crystal & symmetry & case & method & remark & result \\
\hline
Fe$_{6}$La$_{3}$SiGe$_{2}$ & C2/m & - & PBEsol & doubtful: it relaxed to a cell whose proportions differ from the given one's by over 8% & total magnetic moment per atom 0.62 μ_B/atom \\
Al$_{2}$InN$_{3}$ & I$\bar{4}$m2 & +1% isotropic strain within the (001) plane & r2SCAN+rVV10 & - & calculated smallest direct gap 2.177 eV \\
NiInSn & Ima2 & on the lattice of AgInSn & PBEsol+DMFT & - & maximum long-time d-shell magnetic moment in the paramagnetic phase 0.134 μB; highest instantaneous on-site magnetic moment of the d electrons 1.003 μB; quasi-particle mass in units of the bare band mass 1.365 \\
silver(I) carbonate & P2$_{1}$/m & sheared by +2.25% between the [001] and [010] axes & HISS & - & calculated smallest direct gap 3.642 eV; E$_{strain}$ 0.505 meV per atom; stress in shear 0.537 GPa \\
ZnAgAu$_{2}$ & P4/mmm & under 6 GPa pressure & HISS & without LO-TO splitting & highest-frequency Γ mode without LO–TO splitting 187 cm-1 \\
Cu$_{2}$MgCa$_{3}$ & P4/mmm & -0.5% isotropic strain within the (100) plane & BEEF-vdW & - & calculated electronic band gap 0.00 eV \\
BeCd$_{3}$S$_{2}$Te$_{2}$ & R3m & - & M08-SO & - & calculated smallest direct gap 2.391 eV \\
Hg$_{4}$BrCl$_{5}$I$_{2}$ & Fmm2 & - & rVV10 & doubtful: the cell and its end members may not have kept one structure & formation energy referenced to the Pmm2 phases of Hg$_{2}$Br$_{3}$I and Hg$_{2}$Cl$_{3}$I 4.181 meV per atom \\